{"compound": "clean (0001) facet of Ru", "system": "reaction 2 PC8H18O3* → P2C16H34O5* + H2O* at a full inhibitor layer of octylphosphonic acid (bound by OctPO3H2 → PC8H18O3* + ½ H2; 5.7 per nm²), A = 1.57 nm² per cell", "method": "RPBE//r²SCAN+rVV10", "remark": "r2SCAN+rVV10 missed its lab check on layers' densities and losses; the reference surface relaxed to a lower form", "barrier height [eV]": 1.19}
{"compound": "amorphous SiO2 film surface with an areal OH density of 4.1/nm²", "system": "reaction O-H* + Ru(EtCp)2 → O-Ru(EtCp)* + EtCpH (Ru(EtCp)2 = bis(ethylcyclopentadienyl)ruthenium) at a full inhibitor layer of (dimethylamino)dimethyl(3,3,3-trifluoropropyl)silane (bound by SiMe2(C2H4CF3)(NMe2) + H* → SiC5H10F3* + C2H7N; 2.1 per nm²), less one molecule per cell,, surface cell area 1.45 nm², p = 10 Pa", "method": "transition-state theory on HSE06-D3(BJ)//r²SCAN+rVV10", "remark": "not checked against measurements; from a constrained structure, not a true saddle; one patch of a glass that a learned potential made; the slab has a lower form; with estimated vibrations", "Arrhenius Ea of the reaction from the adsorbed state at 250 °C [eV]": 2.80, "log10(k/s⁻¹) from the adsorbed state at 250 °C": -15.9, "log10 of the back-reaction rate constant in s⁻¹ at 250 °C": 2.9, "log10 of the reactive sticking coefficient at 250 °C": -23.7}
{"compound": "amorphous HfO2 film surface with an areal OH density of 6.7/nm²", "system": "bis(ethylbenzene)molybdenum adsorbed, surface cell area 1.19 nm², p = 10 Pa", "method": "transition-state theory on rev-vdW-DF2//r²SCAN+rVV10", "remark": "not checked against measurements; crowded by its periodic images; one patch of a glass that a learned potential made", "log10 of the equilibrium fractional coverage by the intact molecule at 250 °C, ignoring reactions": -3.7}
{"compound": "bare Cu(111)", "system": "H2O adsorbed on a full inhibitor layer of butyl(dimethylamino)dimethylsilane (bound by SiMe2(nBu)(NMe2) → SiC8H20N* + ½ H2; 1.3 per nm²), 1.48 nm² cell", "method": "rev-vdW-DF2//r²SCAN+rVV10", "remark": "r2SCAN+rVV10 missed its lab check on layers' densities and losses", "energy of molecular adsorption, with negative values meaning bound [eV]": -0.37}